At the TASK level, a free-standing 2D crystal of RhGaSe3 [P21/m] (3 layers) shows a valence band maximum below the vacuum level of 5.63 eV. According to r²SCAN, a (11-20) slab of In3Al2P3Sb2 [R3m] (6.3 Å film) has a valence band maximum below the vacuum level of 5.26 eV. According to HSE, the (001) surface of CsBF4 [Pnma] (11.5 Å film) has a valence band maximum below the vacuum level of 10.04 eV. At the GGA-PBEsol level, a (010) slab of CsPdBr3 [C2/m] (21.4 Å film) shows a valence band maximum below the vacuum level of 6.06 eV. At the GGA-PBEsol level, a (010) slab of Hg2Zn3Se4Te [Imm2] (4.2 Å film) shows a valence band maximum below the vacuum level of 4.84 eV. At the GGA-PBEsol level, the (010) surface of LaSbP2 [Cm] (4.0 Å film) shows a valence band maximum below the vacuum level of 5.39 eV. According to HSE, a (11-20) slab of Ga2Al3As2Sb3 [R3m] (4.2 Å film) has a valence band maximum below the vacuum level of 5.62 eV. According to rVV10, a free-standing 2D crystal of diarsenic trioxide [C2] (2 layers) has a valence band maximum below the vacuum level of 6.11 eV. At the r2SCAN+SOC level, a (100) slab of BeCu2Br4 [I-42m] (5.6 Å film) shows a valence band maximum below the vacuum level of 5.72 eV. At the HSE level, the (11-20) surface of GaB3N3P [P3m1] (7.2 Å film) shows a valence band maximum below the vacuum level of 4.92 eV. At the HSE03 level, a (100) slab of Cs2RhF4Cl2 [I4/mmm] (13.8 Å film) shows a valence band maximum below the vacuum level of 7.38 eV. According to HSE, a (001) slab of ThPo2Br2 [C2/m] (6.7 Å film) (remark: doubtful: this k-mesh is coarse for a metal) has a valence band maximum below the vacuum level of 5.53 eV.